Computed values

Q: What does HSE06 ΔSCF give for a Hf atom (bonded to 6 O at 1.98 to 2.34 Å; 2.3 Å from the defect's centre; 0.8 Å into the amorphous HfO2 from the interface) at an O vacancy (charge 0; 1.9 Å into the amorphous HfO2 from the interface) in a stack of amorphous HfO2 on amorphous InGaZnO4 (remark: atoms' shifts narrowly missed their lab check; one small model of the interface; includes a wider rearrangement of the stack; atoms move off their sites; the carrier is trapped on other atoms nearby; the frozen core made Hf's shifts 21% too large in test molecules)?
A: The Hf 4f XPS peak shift toward higher binding energy from the average position inside the amorphous HfO2 before the defect is introduced is -0.46 eV.

Q: What does PBEsol ΔSCF on HSE06 geometries give for a Hf atom (bonded to 5 O at 1.89 to 2.17 Å; 3.2 Å from the defect's centre; 2.2 Å into the amorphous HfO2 from the interface) at an O vacancy with 2 La in place of 2 Hf beside it (charge +2; 1.5 Å into the amorphous HfO2 from the interface) in a stack of amorphous HfO2 on amorphous In2O3 (remark: atoms' shifts narrowly missed their lab check; one small model of the interface; includes a wider rearrangement of the stack; the frozen core made Hf's shifts 21% too large in test molecules)?
A: The change in the same atom's Hf 4f binding energy on introducing the defect is -0.06 eV, the Hf 4f ΔBE, initial-state part (with defect minus without, same atom) is -0.08 eV and the Hf 4f chemical shift due to final-state effects, relative to the same atom in the defect-free system is 0.02 eV.

Q: What does PBEsol ΔSCF on HSE06 geometries give for a Hf atom (bonded to 6 O at 2.02 to 2.64 Å and 1 Si at 2.69 Å; 1.9 Å from the defect's centre; 1.1 Å into the monoclinic HfO2 from the interface) at an O vacancy (charge -1; spin moment 1 μB; 0.6 Å into the amorphous SiO2 from the interface) in a stack of monoclinic HfO2(001) slab supported on non-crystalline SiO2 (remark: atoms' shifts narrowly missed their lab check; one small model of the interface; the mean of any spin-split line; the frozen core made Hf's shifts 21% too large in test molecules)?
A: The Hf 4f core-level shift relative to the mean binding energy inside the defect-free monoclinic HfO2 is -1.22 eV.